Relaxed structures from a DFT study of Hf on Al's site in Al8SbAs7 (F-43m)

They can include metastable forms and reference structures, such as a clean host or a free molecule. Learned potentials proposed many of the starting structures, and made any amorphous part.

A periodic cell (Al31As28HfSb4, charge +1), relaxed in r2SCAN with forces of up to 0.15 eV/Å left:
64
Lattice="0 11.485 0 -11.485 0 0 0 0 11.485" pbc="T T T"
Al -4.321 1.422 1.422
Al -1.497 4.359 1.401
Al -10.064 7.165 1.422
Al -7.127 9.989 1.401
Al -7.211 4.275 1.48
Al -4.243 7.243 1.484
Al -1.49 9.997 1.514
Hf -9.899 1.589 1.624
As -2.886 0.005 2.871
As -5.748 2.863 2.853
As -0.15 2.94 2.942
As -8.623 5.738 2.854
As -2.9 5.748 2.876
As -11.482 8.6 2.871
As -5.737 8.585 2.875
As -8.547 11.337 2.942
Al -1.508 7.234 4.248
Al -4.253 9.978 4.248
Al -7.211 1.489 4.268
Al -9.997 4.274 4.268
Al -4.333 4.304 4.308
Al -7.182 7.154 4.307
Al -1.502 1.405 4.369
Al -10.081 9.983 4.369
As -8.628 2.858 5.731
As -5.749 5.738 5.739
As -2.874 8.612 5.749
As -0.012 11.473 5.747
As -2.905 2.875 5.753
Sb -0.015 5.755 5.751
As -8.611 8.581 5.754
Sb -5.73 11.471 5.752
Al -10.064 1.423 7.165
Al -4.251 1.487 7.248
Al -7.183 4.304 7.155
Al -1.51 4.252 7.228
Al -10 7.235 7.248
Al -4.316 7.17 7.17
Al -7.233 9.977 7.228
Al -1.441 10.045 7.183
As -8.609 0.004 8.591
As -11.483 2.878 8.592
As -5.746 2.876 8.591
As -8.611 5.74 8.591
As -2.872 5.755 8.609
As -5.731 8.614 8.609
As -0.004 8.626 8.626
As -2.86 11.482 8.625
Al -7.134 1.407 10
Al -1.5 1.53 9.981
Al -4.256 4.251 9.97
Al -10.079 4.351 10.001
Al -7.235 7.23 9.97
Al -1.44 7.184 10.05
Al -9.957 9.987 9.98
Al -4.303 10.047 10.05
As -8.562 2.923 11.365
Sb -11.462 0.025 11.476
As -2.892 2.873 11.481
As -0.012 5.744 11.473
Sb -5.73 5.756 11.463
As -8.613 8.594 11.481
As -2.855 8.631 11.483
As -5.743 11.474 11.473

A periodic cell (Al31As28HfSb4, charge -1), relaxed in r2SCAN with forces of up to 0.28 eV/Å left:
64
Lattice="0 11.485 0 -11.485 0 0 0 0 11.485" pbc="T T T"
Sb -11.385 0.101 0.091
Sb -5.913 5.575 0.129
Al -4.271 1.43 1.424
Al -1.51 4.369 1.39
Al -10.056 7.213 1.425
Al -4.314 7.173 1.441
Al -7.117 9.976 1.389
Al -1.475 10.011 1.46
Hf -9.684 1.802 1.817
Al -7.511 3.973 1.776
As -5.611 2.866 2.886
As -0.223 2.933 2.913
As -2.892 5.78 2.864
As -8.619 5.872 2.885
As -5.707 8.594 2.864
As -0.018 8.615 2.862
As -8.553 11.261 2.914
As -2.871 11.468 2.863
Al -7.355 1.652 4.089
Al -9.837 4.133 4.092
Al -4.269 4.321 4.321
Al -7.165 7.215 4.32
Al -1.483 7.225 4.257
Al -4.262 10.003 4.257
Al -1.511 1.41 4.355
Al -10.077 9.974 4.356
As 0 0.002 5.738
Sb -5.821 0.051 5.66
Sb -11.435 5.667 5.661
As -5.735 5.75 5.736
As -2.866 8.621 5.748
As -8.598 2.889 5.805
As -2.893 2.868 5.771
As -8.617 8.592 5.771
Al -10.046 1.44 7.179
Al -4.277 1.461 7.212
Al -7.164 4.32 7.19
Al -1.499 4.271 7.216
Al -10.026 7.211 7.213
Al -4.307 7.179 7.178
Al -7.216 9.987 7.216
Al -1.435 10.052 7.183
As -5.716 2.875 8.585
As -0.018 2.877 8.584
As -2.887 5.749 8.624
As -8.61 5.77 8.583
As -5.736 8.6 8.624
As -0.006 8.625 8.62
As -8.609 11.469 8.583
As -2.862 11.48 8.619
Al -7.133 1.407 9.961
Al -1.456 1.483 10.01
Al -4.305 4.277 10.021
Al -10.079 4.354 9.96
Al -7.21 7.182 10.02
Al -1.445 7.184 10.046
Al -10.001 10.03 10.01
Al -4.302 10.04 10.046
As -8.61 2.877 11.24
As -5.731 0.009 11.471
As -2.877 2.877 11.452
As -11.478 5.753 11.472
As -8.609 8.608 11.454
As -2.89 8.595 11.479

A periodic cell (Al31As28HfSb4, charge -1, atomic moments summing to 0.8 μB), relaxed in r2SCAN with forces of up to 0.20 eV/Å left:
64
Lattice="0 11.485 0 -11.485 0 0 0 0 11.485" pbc="T T T"
As -2.871 8.615 0.005
Sb -11.375 0.111 0.113
Sb -5.829 5.656 0.082
Al -4.309 1.416 1.431
Al -1.497 4.335 1.425
Al -10.069 7.177 1.431
Al -7.151 9.988 1.425
Al -4.275 7.211 1.477
Al -1.465 10.021 1.471
Al -7.379 4.107 1.587
Hf -9.708 1.777 1.71
As -5.711 2.841 2.88
As -8.645 5.774 2.88
As -2.901 5.753 2.879
As -5.733 8.584 2.879
As -0.023 8.597 2.866
As -2.889 11.463 2.865
As -0.189 2.939 2.962
As -8.547 11.296 2.963
Al -7.276 1.498 4.212
Al -9.988 4.21 4.212
Al -4.315 4.288 4.314
Al -7.197 7.17 4.313
Al -1.505 7.221 4.261
Al -4.265 9.981 4.26
Al -1.516 1.409 4.351
Al -10.077 9.969 4.351
Sb -5.749 0.012 5.742
Sb -11.473 5.737 5.742
As -5.756 5.73 5.734
As -0.016 11.47 5.734
As -8.629 2.857 5.753
As -2.899 2.871 5.768
As -8.614 8.586 5.768
As -2.881 8.605 5.756
Al -10.068 1.418 7.171
Al -4.24 1.471 7.25
Al -7.192 4.294 7.168
Al -1.511 4.256 7.23
Al -10.015 7.247 7.25
Al -4.327 7.159 7.176
Al -7.229 9.974 7.23
Al -1.442 10.043 7.183
As -5.726 2.871 8.587
As -0.03 2.859 8.592
As -2.89 5.744 8.628
As -8.615 5.76 8.587
As -5.742 8.595 8.628
As -0.01 8.635 8.637
As -8.626 11.456 8.592
As -2.85 11.476 8.637
Al -7.136 1.386 9.963
Al -1.461 1.47 10.043
Al -10.099 4.35 9.963
Al -4.287 4.254 10.015
Al -7.231 7.199 10.015
Al -10.016 10.024 10.043
Al -1.446 7.181 10.055
Al -4.304 10.04 10.055
As -8.551 2.935 11.214
As -2.885 2.867 11.481
As -0.016 5.736 11.478
As -8.618 8.601 11.481
As -5.75 11.469 11.478

A periodic cell (Al31As28HfSb4, charge -3, atomic moments summing to 0.9 μB), relaxed in r2SCAN with forces of up to 0.17 eV/Å left:
64
Lattice="0 11.485 0 -11.485 0 0 0 0 11.485" pbc="T T T"
As -5.754 0.002 0.002
As -11.483 5.731 0.002
As -2.882 8.604 0.005
Sb -11.344 0.141 0.113
Sb -5.926 5.561 0.157
Al -4.294 1.438 1.436
Al -1.512 4.331 1.431
Al -10.047 7.191 1.436
Al -4.315 7.171 1.444
Al -7.154 9.972 1.431
Al -1.448 10.037 1.441
Hf -9.64 1.844 1.763
Al -7.593 3.889 1.782
As -5.622 2.881 2.9
As -0.221 2.931 2.936
As -2.893 5.789 2.872
As -8.606 5.859 2.901
As -5.697 8.592 2.872
As -0.019 8.615 2.852
As -8.555 11.261 2.936
As -2.87 11.466 2.852
Al -7.457 1.674 4.001
Al -9.821 4.038 4.013
Al -1.501 1.429 4.34
Al -4.269 4.314 4.332
Al -7.172 7.215 4.331
Al -1.467 7.218 4.263
Al -10.057 9.983 4.34
Al -4.271 10.022 4.264
Sb -5.832 0.112 5.63
Sb -11.379 5.66 5.635
As 0 0 5.734
As -2.87 8.618 5.743
As -8.59 2.898 5.81
As -2.882 2.879 5.78
As -5.741 5.744 5.756
As -8.607 8.604 5.78
Al -10.041 1.444 7.164
Al -4.265 1.459 7.208
Al -7.18 4.306 7.226
Al -1.474 4.289 7.193
Al -10.025 7.223 7.211
Al -4.31 7.177 7.189
Al -7.196 10.014 7.191
Al -1.436 10.051 7.183
As -5.696 2.865 8.595
As -0.031 2.872 8.567
As -2.879 5.742 8.628
As -8.62 5.789 8.595
As -5.745 8.607 8.628
As -0.004 8.625 8.626
As -8.614 11.454 8.567
As -2.862 11.483 8.625
Al -7.152 1.4 9.954
Al -1.448 1.471 10.022
Al -10.086 4.333 9.954
Al -4.311 4.276 10.04
Al -7.21 7.175 10.039
Al -10.014 10.038 10.022
Al -1.44 7.177 10.061
Al -4.309 10.046 10.061
As -8.564 2.922 11.157
As -2.878 2.869 11.453
As -8.617 8.607 11.453

A periodic cell (Al31As28HfSb4, charge -3, atomic moments summing to 1.4 μB), relaxed in r2SCAN with forces of up to 0.17 eV/Å left:
64
Lattice="0 11.485 0 -11.485 0 0 0 0 11.485" pbc="T T T"
Sb -11.318 0.168 0.118
Sb -5.817 5.669 0.081
Al -4.315 1.414 1.427
Al -1.498 4.322 1.436
Al -10.071 7.171 1.427
Al -7.163 9.987 1.436
Al -1.421 10.065 1.447
Al -7.406 4.08 1.546
Al -4.258 7.228 1.466
Hf -9.624 1.861 1.729
As -5.723 2.849 2.866
As -0.181 2.918 2.946
As -8.637 5.762 2.866
As -2.9 5.762 2.874
As -5.723 8.585 2.874
As -0.014 8.618 2.855
As -8.569 11.303 2.945
As -2.868 11.471 2.855
Al -7.33 1.517 4.175
Al -9.972 4.16 4.18
Al -1.494 7.229 4.248
Al -4.26 9.994 4.249
Al -1.491 1.414 4.347
Al -4.327 4.295 4.313
Al -7.191 7.159 4.312
Al -10.072 9.995 4.347
Sb -5.757 0.045 5.708
Sb -11.445 5.734 5.711
As -5.763 5.723 5.746
As -0.016 11.47 5.736
As -8.62 2.867 5.771
As -2.894 2.883 5.755
As -8.602 8.592 5.755
As -2.878 8.61 5.751
Al -10.069 1.417 7.171
Al -4.233 1.478 7.238
Al -7.197 4.289 7.207
Al -1.506 4.275 7.208
Al -4.33 7.157 7.175
Al -10.007 7.254 7.239
Al -7.21 9.981 7.207
Al -1.442 10.045 7.192
As -5.712 2.861 8.587
As -0.036 2.87 8.567
As -2.884 5.749 8.621
As -8.625 5.774 8.587
As -5.737 8.602 8.62
As -0.006 8.631 8.636
As -8.616 11.45 8.567
As -2.855 11.481 8.635
Al -7.141 1.377 9.957
Al -1.442 1.463 10.032
Al -10.109 4.345 9.957
Al -4.285 4.252 10.008
Al -7.234 7.201 10.008
Al -10.023 10.044 10.031
Al -1.439 7.172 10.062
Al -4.314 10.047 10.061
As -8.518 2.967 11.14
As -2.881 2.862 11.466
As -0.015 5.726 11.478
As -8.624 8.605 11.465
As -2.848 8.638 11.48
As -5.76 11.471 11.478

A periodic cell (Al31As28HfSb4, charge -2, atomic moments summing to 0.5 μB), relaxed in r2SCAN with forces of up to 0.30 eV/Å left:
64
Lattice="0 11.485 0 -11.485 0 0 0 0 11.485" pbc="T T T"
Sb -11.371 0.12 0.083
Sb -5.893 5.591 0.131
Al -4.289 1.43 1.435
Al -1.528 4.353 1.399
Al -10.053 7.191 1.436
Al -4.298 7.187 1.439
Al -7.132 9.956 1.399
Al -1.453 10.03 1.456
Al -7.519 3.949 1.744
Hf -9.661 1.819 1.855
As -5.631 2.864 2.897
As -0.239 2.944 2.91
As -8.622 5.835 2.891
As -2.896 5.787 2.867
As -5.701 8.586 2.868
As -0.012 8.615 2.863
As -8.549 11.242 2.905
As -2.867 11.472 2.864
Al -7.492 1.725 4.042
Al -9.781 4.005 4.064
Al -4.279 4.32 4.319
Al -7.17 7.197 4.314
Al -1.473 7.217 4.261
Al -4.272 10.015 4.26
Al -1.501 1.428 4.35
Al -10.059 9.98 4.352
Sb -5.854 0.092 5.616
Sb -11.4 5.641 5.627
As -11.476 0.008 5.735
As -5.737 5.749 5.748
As -2.864 8.625 5.745
As -2.898 2.872 5.769
As -8.612 8.584 5.769
As -8.578 2.909 5.888
Al -10.044 1.44 7.194
Al -4.295 1.462 7.197
Al -7.155 4.335 7.245
Al -1.489 4.283 7.194
Al -10.025 7.198 7.203
Al -4.305 7.182 7.18
Al -7.201 9.999 7.192
Al -1.43 10.057 7.179
As -2.869 -0.001 8.609
As -5.706 2.87 8.602
As -0.03 2.882 8.578
As -8.618 5.782 8.604
As -2.879 5.75 8.621
As -5.737 8.607 8.621
As -0.003 8.621 8.613
As -8.602 11.457 8.582
Al -7.146 1.411 9.971
Al -1.465 1.487 10.007
Al -10.08 4.34 9.967
Al -4.302 4.277 10.023
Al -7.209 7.184 10.025
Al -1.439 7.183 10.048
Al -10 10.024 10.011
Al -4.304 10.049 10.048
As -8.582 2.91 11.215
As -2.892 2.871 11.453
As -0.003 5.743 11.48
As -8.615 8.593 11.454
As -2.874 8.613 11.478
As -5.744 11.484 11.482

A periodic cell (Al31As28HfSb4, charge -2, atomic moments summing to 1.2 μB), relaxed in r2SCAN with forces of up to 0.22 eV/Å left:
64
Lattice="0 11.485 0 -11.485 0 0 0 0 11.485" pbc="T T T"
As -2.854 8.632 0.001
Sb -11.325 0.161 0.11
Sb -5.822 5.663 0.078
Al -4.314 1.422 1.425
Al -1.51 4.324 1.429
Al -10.063 7.171 1.426
Al -7.161 9.974 1.428
Al -1.43 10.055 1.447
Al -4.264 7.222 1.468
Al -7.412 4.073 1.55
Hf -9.638 1.847 1.758
As -5.72 2.853 2.867
As -8.634 5.764 2.869
As -2.901 5.764 2.876
As -5.722 8.585 2.877
As -0.013 8.609 2.854
As -2.876 11.473 2.854
As -0.189 2.941 2.958
As -8.545 11.294 2.957
Al -7.324 1.525 4.18
Al -9.965 4.168 4.187
Al -1.496 7.23 4.25
Al -1.5 1.419 4.348
Al -4.321 4.294 4.309
Al -7.191 7.163 4.309
Al -10.067 9.985 4.348
Al -4.258 9.992 4.251
Sb -5.755 0.044 5.712
Sb -11.447 5.737 5.716
As -5.76 5.726 5.746
As -2.878 8.61 5.748
As -0.014 11.472 5.737
As -8.618 2.868 5.769
As -2.895 2.88 5.753
As -8.606 8.59 5.753
Al -10.062 1.424 7.164
Al -4.229 1.476 7.237
Al -7.197 4.289 7.198
Al -1.506 4.272 7.203
Al -4.324 7.162 7.171
Al -10.009 7.258 7.239
Al -7.214 9.98 7.201
Al -1.444 10.042 7.186
As -5.709 2.864 8.583
As -0.035 2.871 8.564
As -8.621 5.777 8.584
As -2.884 5.751 8.62
As -5.736 8.603 8.62
As -0.006 8.636 8.638
As -8.615 11.451 8.563
As -2.851 11.48 8.637
Al -10.099 4.344 9.95
Al -7.142 1.387 9.95
Al -1.451 1.478 10.031
Al -4.283 4.255 10.006
Al -7.23 7.203 10.006
Al -10.009 10.036 10.031
Al -1.44 7.179 10.06
Al -4.307 10.046 10.06
As -8.539 2.947 11.158
As -2.887 2.864 11.465
As -0.013 5.724 11.48
As -8.622 8.599 11.464
As -5.761 11.473 11.48

A periodic cell (Al31As28HfSb4, atomic moments summing to 0.4 μB), relaxed in r2SCAN with forces of up to 0.27 eV/Å left:
64
Lattice="0 11.485 0 -11.485 0 0 0 0 11.485" pbc="T T T"
Sb -5.797 5.691 0.022
Sb -11.369 0.119 0.095
Al -4.309 1.415 1.416
Al -1.523 4.356 1.388
Al -10.072 7.178 1.416
Al -7.131 9.964 1.389
Al -7.32 4.168 1.542
Al -4.265 7.221 1.46
Al -1.461 10.026 1.472
Hf -9.708 1.778 1.806
As -5.715 2.851 2.85
As -0.223 2.931 2.93
As -8.637 5.773 2.851
As -2.91 5.754 2.866
As -5.732 8.576 2.866
As -0.022 8.595 2.859
As -8.557 11.264 2.93
As -2.892 11.465 2.86
Al -7.294 1.534 4.186
Al -9.955 4.194 4.187
Al -1.51 7.22 4.249
Al -4.267 9.978 4.249
Al -4.325 4.296 4.299
Al -7.19 7.162 4.3
Al -1.528 1.394 4.359
Al -10.093 9.959 4.359
Sb -5.774 0.015 5.706
Sb -11.473 5.714 5.707
As -5.756 5.73 5.727
As -2.878 8.609 5.747
As -0.015 11.472 5.732
As -8.632 2.856 5.761
As -2.914 2.867 5.754
As -8.621 8.573 5.754
Al -10.068 1.419 7.173
Al -4.262 1.468 7.234
Al -7.189 4.298 7.161
Al -1.513 4.254 7.212
Al -10.019 7.226 7.235
Al -4.325 7.163 7.162
Al -7.233 9.974 7.211
Al -1.443 10.045 7.181
As -5.739 2.87 8.579
As -0.021 2.869 8.584
As -8.617 5.748 8.579
As -2.882 5.75 8.605
As -5.738 8.605 8.606
As -0.01 8.633 8.628
As -8.618 11.466 8.583
As -2.855 11.478 8.628
Al -7.136 1.395 9.967
Al -1.462 1.489 10.018
Al -4.277 4.254 9.976
Al -10.092 4.351 9.968
Al -7.235 7.21 9.976
Al -1.446 7.182 10.043
Al -9.999 10.026 10.018
Al -4.306 10.042 10.043
As -8.579 2.907 11.273
As -2.897 2.865 11.459
As -0.017 5.738 11.467
As -8.622 8.591 11.46
As -2.862 8.625 11.476
As -5.75 11.47 11.467

A periodic cell (Al31As28HfSb4, charge -1, atomic moments summing to 0.8 μB), relaxed in r2SCAN:
64
Lattice="0 11.485 0 -11.485 0 0 0 0 11.485" pbc="T T T"
As -5.743 0.022 0.016
As -2.858 2.864 0.014
As -11.462 5.741 0.017
As -8.62 8.626 0.014
Al -4.308 1.446 1.428
Al -1.434 4.309 1.435
Al -10.038 7.176 1.428
Al -7.175 10.05 1.435
Al -9.988 1.496 1.492
Al -7.236 4.248 1.486
Al -4.249 7.235 1.491
Al -1.497 9.987 1.488
As -2.861 0.032 2.842
As -11.452 8.623 2.842
As -5.736 2.865 2.852
As -0.004 2.872 2.867
As -8.619 5.748 2.851
As -2.874 5.732 2.867
As -5.752 8.61 2.867
As -8.612 11.48 2.867
Al -7.233 1.494 4.238
Al -9.99 4.251 4.238
Al -1.454 7.232 4.193
Al -4.252 10.029 4.194
Al -1.434 1.433 4.308
Al -4.328 4.288 4.304
Al -7.195 7.156 4.304
Al -10.05 10.05 4.308
As -2.757 8.727 5.617
As -11.467 0.017 5.74
As -8.619 2.865 5.723
As -2.875 2.861 5.726
As -5.786 5.698 5.71
Sb -0.008 5.736 5.742
As -8.623 8.608 5.726
Sb -5.749 11.476 5.742
Al -10.04 1.443 7.169
Al -4.248 1.489 7.237
Al -1.493 4.205 7.241
Al -7.194 4.29 7.162
Al -9.995 7.236 7.237
Hf -4.251 7.233 7.158
Al -7.278 9.991 7.241
Al -1.405 10.079 7.187
As -8.624 0.026 8.612
As -11.458 2.86 8.612
As -5.747 2.869 8.607
As -8.615 5.737 8.607
As -0.004 8.613 8.617
As -2.871 11.48 8.617
As -2.804 5.684 8.674
As -5.801 8.679 8.675
Al -1.496 1.499 9.984
Al -4.235 4.214 9.999
Al -7.269 7.248 10
Al -9.985 9.988 9.984
Al -7.176 1.436 10.051
Al -10.048 4.307 10.052
Al -1.42 7.162 10.078
Al -4.322 10.063 10.078
Sb 0.001 0 11.48
As -8.611 2.873 11.475
Sb -5.742 5.741 11.47
As -2.869 8.615 11.477

A periodic cell (Al31As28HfSb4, charge -3), relaxed in r2SCAN:
64
Lattice="0 11.485 0 -11.485 0 0 0 0 11.485" pbc="T T T"
As -5.742 0.002 0.016
As -2.859 2.866 0.01
As -11.481 5.742 0.016
As -8.617 8.625 0.007
Al -4.316 1.452 1.415
Al -1.454 4.288 1.44
Al -10.033 7.17 1.413
Al -7.193 10.028 1.44
Al -9.991 1.491 1.492
Al -7.242 4.245 1.458
Al -4.25 7.232 1.497
Al -1.512 9.974 1.485
As -2.874 0.034 2.831
As -5.739 2.88 2.835
As -8.607 5.747 2.836
As -11.45 8.612 2.829
As -0.012 2.862 2.866
As -2.894 5.709 2.868
As -5.773 8.588 2.868
As -8.619 11.47 2.866
Al -7.241 1.501 4.217
Al -9.985 4.243 4.217
Al -1.47 7.215 4.166
Al -4.272 10.013 4.168
Al -1.452 1.421 4.311
Al -4.351 4.282 4.345
Al -7.199 7.132 4.344
Al -10.062 10.031 4.31
As -2.732 8.751 5.56
As -8.627 2.858 5.703
As -2.876 2.853 5.724
Sb -0.004 5.734 5.732
As -8.629 8.607 5.723
Sb -5.751 11.481 5.733
As -5.76 5.723 5.776
As -0.006 11.477 5.753
Hf -4.186 7.302 7.146
Al -10.049 1.438 7.155
Al -4.246 1.493 7.244
Al -1.505 4.191 7.228
Al -7.209 4.272 7.152
Al -9.989 7.236 7.243
Al -7.295 9.981 7.227
Al -1.448 10.034 7.215
As -8.625 0.028 8.604
As -11.458 2.861 8.604
As -5.763 2.856 8.6
As -8.626 5.72 8.6
As -2.814 5.675 8.64
As -0.006 8.597 8.62
As -5.81 8.676 8.641
As -2.884 11.476 8.62
Al -1.516 1.507 9.97
Al -4.23 4.191 9.969
Al -7.29 7.254 9.968
Al -9.979 9.968 9.97
Al -7.189 1.426 10.061
Al -10.058 4.295 10.06
Al -1.459 7.159 10.063
Al -4.323 10.025 10.065
Sb -5.733 5.749 11.438
As -8.617 2.867 11.472
As -2.874 8.608 11.481
Sb -0.002 11.483 11.467

A periodic cell (Al31As28HfSb4, charge -3, atomic moments summing to 0.8 μB), relaxed in r2SCAN:
64
Lattice="0 11.485 0 -11.485 0 0 0 0 11.485" pbc="T T T"
As -5.744 0.014 0.012
As -2.854 2.864 0.014
As -11.47 5.74 0.013
As -8.62 8.63 0.015
Al -4.304 1.452 1.43
Al -1.443 4.293 1.447
Al -10.032 7.18 1.429
Al -7.19 10.041 1.447
Al -9.986 1.498 1.502
Al -7.243 4.241 1.497
Al -4.244 7.24 1.499
Al -1.507 9.977 1.507
As -2.867 0.042 2.842
As -11.442 8.617 2.842
As -5.734 2.863 2.855
As -0.006 2.868 2.872
As -8.621 5.75 2.855
As -2.877 5.722 2.864
As -5.762 8.606 2.863
As -8.616 11.478 2.872
Al -7.244 1.496 4.238
Al -9.988 4.24 4.238
Al -1.455 7.216 4.176
Al -4.268 10.029 4.175
Al -1.442 1.431 4.316
Al -4.327 4.285 4.317
Al -7.199 7.157 4.317
Al -10.053 10.042 4.316
As -2.704 8.78 5.543
As -8.618 2.866 5.726
As -2.866 2.869 5.734
As -5.785 5.698 5.718
Sb -0.007 5.735 5.746
As -8.615 8.617 5.734
Sb -5.749 11.476 5.746
As -11.476 0.008 5.757
Hf -4.188 7.296 7.066
Al -10.04 1.444 7.175
Al -7.193 4.29 7.179
Al -1.432 10.051 7.217
Al -4.24 1.5 7.251
Al -1.512 4.226 7.277
Al -9.983 7.244 7.251
Al -7.258 9.972 7.277
As -8.622 0.029 8.61
As -11.455 2.862 8.61
As -5.747 2.874 8.61
As -8.611 5.737 8.61
As -0.004 8.607 8.622
As -2.877 11.48 8.621
As -2.852 5.718 8.659
As -5.766 8.632 8.659
Al -7.182 1.436 10.047
Al -1.508 1.508 9.974
Al -4.223 4.218 9.987
Al -10.047 4.301 10.047
Al -7.266 7.262 9.987
Al -9.976 9.976 9.974
Al -1.447 7.156 10.059
Al -4.327 10.037 10.059
As -8.612 2.872 11.473
Sb -5.744 5.741 11.467
As -2.868 8.616 11.476
Sb -0.002 11.481 11.476

A periodic cell (Al31As28HfSb4, charge -3, atomic moments summing to 1.3 μB), relaxed in r2SCAN:
64
Lattice="0 11.485 0 -11.485 0 0 0 0 11.485" pbc="T T T"
As -5.742 0.016 0.008
As -2.859 2.862 0.009
As -11.468 5.742 0.008
As -8.622 8.625 0.009
As -2.863 8.62 0
Al -4.307 1.438 1.423
Al -1.44 4.306 1.437
Al -10.046 7.178 1.423
Al -7.177 10.044 1.437
Al -9.99 1.494 1.498
Al -7.241 4.243 1.498
Al -4.247 7.236 1.499
Al -1.498 9.986 1.51
As -2.866 0.04 2.844
As -5.735 2.857 2.848
As -8.626 5.749 2.848
As -11.444 8.618 2.844
As -0.006 2.875 2.865
As -2.874 5.73 2.866
As -5.754 8.61 2.865
As -8.608 11.478 2.865
Al -7.234 1.49 4.24
Al -9.994 4.25 4.239
Al -1.476 7.246 4.194
Al -4.238 10.008 4.194
Al -1.439 1.438 4.312
Al -4.343 4.3 4.307
Al -7.184 7.141 4.307
Al -10.046 10.045 4.312
As -2.747 8.737 5.622
As -11.459 0.026 5.732
As -8.622 2.862 5.727
As -2.869 2.878 5.734
As -5.789 5.695 5.702
Sb -0.007 5.746 5.735
As -8.606 8.614 5.734
Sb -5.739 11.476 5.734
Al -10.045 1.438 7.169
Al -4.246 1.492 7.239
Al -7.188 4.295 7.155
Al -9.992 7.238 7.24
Hf -4.253 7.231 7.162
Al -1.405 10.079 7.169
Al -1.483 4.227 7.26
Al -7.257 10.001 7.26
As -8.626 0.029 8.612
As -11.455 2.857 8.612
As -5.753 2.871 8.602
As -8.612 5.73 8.602
As -0.008 8.619 8.611
As -2.865 11.476 8.611
As -2.815 5.678 8.681
As -5.806 8.669 8.681
Al -7.176 1.432 10.048
Al -1.498 1.493 9.98
Al -4.245 4.222 9.994
Al -10.052 4.308 10.048
Al -7.262 7.239 9.993
Al -9.991 9.986 9.98
Al -1.427 7.161 10.071
Al -4.322 10.057 10.071
Sb 0 -0.001 11.48
As -8.611 2.873 11.473
Sb -5.745 5.74 11.477

A periodic cell (Al31As28HfSb4, charge -2, atomic moments summing to 0.6 μB), relaxed in r2SCAN:
64
Lattice="0 11.485 0 -11.485 0 0 0 0 11.485" pbc="T T T"
As -5.741 0.019 0.011
As -2.855 2.868 0.004
As -11.465 5.742 0.01
As -8.615 8.627 0.004
Al -4.301 1.454 1.424
Al -1.442 4.299 1.437
Al -10.029 7.181 1.424
Al -7.184 10.04 1.437
Al -9.984 1.499 1.491
Al -7.241 4.242 1.481
Al -4.242 7.24 1.491
Al -1.507 9.975 1.486
As -2.86 0.037 2.83
As -5.735 2.866 2.844
As -8.616 5.748 2.844
As -11.445 8.623 2.831
As -0.005 2.87 2.858
As -2.876 5.727 2.86
As -5.755 8.606 2.86
As -8.614 11.477 2.858
Al -7.241 1.497 4.222
Al -9.986 4.242 4.222
Al -1.458 7.235 4.171
Al -4.248 10.025 4.17
Al -1.441 1.434 4.296
Al -4.327 4.283 4.301
Al -7.199 7.155 4.3
Al -10.048 10.042 4.298
As -2.749 8.734 5.588
As -11.476 0.007 5.739
As -8.626 2.857 5.709
As -2.875 2.858 5.714
As -5.783 5.699 5.724
Sb -0.01 5.733 5.736
As -8.623 8.607 5.715
Sb -5.75 11.474 5.736
Hf -4.228 7.256 7.15
Al -10.041 1.442 7.165
Al -4.241 1.496 7.239
Al -1.503 4.192 7.245
Al -7.208 4.274 7.16
Al -9.986 7.241 7.238
Al -7.291 9.981 7.246
Al -1.428 10.055 7.197
As -8.625 0.032 8.608
As -11.452 2.858 8.608
As -5.75 2.868 8.596
As -8.615 5.733 8.597
As 0 8.61 8.608
As -2.872 11.482 8.609
As -2.803 5.689 8.665
As -5.793 8.681 8.665
Al -7.181 1.439 10.043
Al -1.506 1.506 9.969
Al -4.227 4.205 9.977
Al -10.044 4.302 10.043
Al -7.278 7.257 9.977
Al -9.976 9.977 9.969
Al -1.431 7.17 10.058
Al -4.313 10.052 10.06
As -8.611 2.871 11.464
Sb -5.74 5.743 11.454
As -2.871 8.611 11.464
Sb 0.001 11.484 11.471

A periodic cell (Al31As28HfSb4, charge -2, atomic moments summing to 1.1 μB), relaxed in r2SCAN:
64
Lattice="0 11.485 0 -11.485 0 0 0 0 11.485" pbc="T T T"
As -5.746 0.013 0.011
As -2.855 2.858 0.015
As -11.471 5.737 0.011
As -8.626 8.629 0.014
Al -4.308 1.441 1.423
Al -1.437 4.3 1.439
Al -10.043 7.176 1.423
Al -7.184 10.047 1.439
Al -9.989 1.495 1.497
Al -7.238 4.245 1.487
Al -4.248 7.235 1.496
Al -1.497 9.987 1.5
As -2.865 0.036 2.845
As -5.737 2.859 2.848
As -8.625 5.746 2.847
As -11.448 8.619 2.845
As -0.004 2.87 2.872
As -2.875 5.724 2.867
As -5.759 8.609 2.867
As -8.614 11.48 2.872
Al -7.237 1.494 4.244
Al -9.99 4.247 4.243
Al -1.454 7.221 4.19
Al -4.263 10.03 4.19
Al -1.435 1.431 4.317
Al -4.325 4.277 4.308
Al -7.207 7.159 4.308
Al -10.052 10.049 4.317
As -2.725 8.759 5.582
As -11.465 0.019 5.747
As -8.612 2.872 5.733
As -2.862 2.87 5.741
As -5.794 5.69 5.685
Sb -0.005 5.737 5.742
As -8.613 8.621 5.741
Sb -5.746 11.48 5.743
Hf -4.231 7.253 7.087
Al -10.04 1.444 7.172
Al -4.245 1.493 7.244
Al -7.18 4.304 7.176
Al -9.991 7.239 7.243
Al -1.409 10.075 7.192
Al -1.497 4.236 7.268
Al -7.248 9.987 7.268
As -8.623 0.024 8.608
As -11.459 2.861 8.608
As -5.745 2.873 8.611
As -8.611 5.739 8.611
As -0.009 8.61 8.619
As -2.874 11.474 8.62
As -2.847 5.706 8.663
As -5.778 8.637 8.664
Al -7.177 1.431 10.047
Al -1.498 1.498 9.979
Al -4.229 4.223 9.999
Al -10.053 4.307 10.047
Al -7.261 7.254 9.999
Al -9.987 9.986 9.98
Al -1.438 7.151 10.068
Al -4.333 10.046 10.068
Sb -0.001 -0.001 11.479
As -8.612 2.871 11.472
Sb -5.741 5.741 11.471
As -2.866 8.617 11.482
